Ba24Zr3RuO31S (Cm, #8) by r²SCAN => E_f -2.80 eV atom⁻¹
Co5As2 (P63cm, #185) by r²SCAN => E_f 0.01 eV atom⁻¹; vs experiment: Co5As2 (phase not stated): formation enthalpy -111.3 kJ/mol
Ba3Mg2Ir4 (Amm2, #38) by GGA-PBEsol => E_f -0.11 eV atom⁻¹
Ni12Zn4C3 (Im-3m) by r²SCAN => E_f -0.09 eV atom⁻¹
Ba6Sr7Hg(O2)14 (P-1) by r²SCAN => E_f -1.91 eV atom⁻¹
W2MoSe3S3 (Cmc21, #36) by r2SCAN+rVV10 => E_f -0.80 eV atom⁻¹
Co12Zn3GaN3 (R-3m, #166) by r²SCAN => E_f -0.01 eV atom⁻¹
Cs2Pb2Ti2O7 (P-3m1) by r²SCAN => E_f -2.41 eV atom⁻¹